Computed values

formula, space group, system, experiment, functional, calculated maximum bandgap in the neighbourhood of the Fermi energy [eV], calculated energy separation between the highest filled and lowest empty states [eV]
ferroelectric LiNbO3, R3c, "K substituting for Nb, 12.5% K", undoped LiNbO3 (R3c): optical gap = 3.9 eV (single crystal), LDA, 2.312, 0.000